First-principles data

Zn2GaO2N (Cmc2_1, #36)
functional: r2SCAN meta-GGA
work of adhesion W_ad on Ag(111) (r2SCAN): 0.65 J m⁻²
interfacial energy with Ag(111) (r2SCAN): 1.20 J m⁻²
r2SCAN wetting ratio with Ag(111): 0.36

Ru (0001)/Sn-terminated CaSnO3 (010) stack
functional: r2SCAN+rVV10 with HSE06 band edges
electron barrier height: 1.48 eV

Ag2SiO3 (silver metasilicate) (P2_12_12_1, #19)
functional: r2SCAN+rVV10
work of adhesion to Au(111) (r2SCAN+rVV10): 1.21 J m⁻²
interface energy with Au(111) (r2SCAN+rVV10): 0.89 J m⁻²
wetting ratio with the gold (111) surface calculated using r2SCAN with the rVV10 van der Waals correction: 0.51

ZnH8C6O4 (P-1, #2)
functional: DD-RSH-CAM with spin-orbit coupling
calculated E_gap: 9.7 eV

Al (111)/PaIr3 (111) interface
functional: r2SCAN+rVV10
interfacial work of separation: 4.13 J m⁻²
minimum distance across the interface d_min: 2.53 Å
contact potential difference V_CPD: -0.269 eV

As2Te3 (001)/K2SnCl6 (110) heterointerface
functional: r2SCAN+rVV10 with HSE06 band edges
VBM of the film relative to the substrate: 3.41 eV
CBM of the film relative to the substrate: 0.378 eV

AuZn (100) deposited on Ba2ZnBi2 (010)
functional: r2SCAN+rVV10 with HSE06 band edges
remark: this method failed a lab check: a barrier's change between two metals on one substrate
electron barrier height: 0.131 eV
hole barrier height: -0.0993 eV

interface of GaP with GaAs0.1875P0.4375Sb0.375, strained to AlAs0.4375P0.5625 (001)
functional: HSE06+SOC
CBM of the second layer relative to the first layer: 0.111 eV
VBM of the first layer relative to the second layer: -0.867 eV
calculated band gap of the first layer: 1.88 eV
calculated band gap of the second layer: 1.13 eV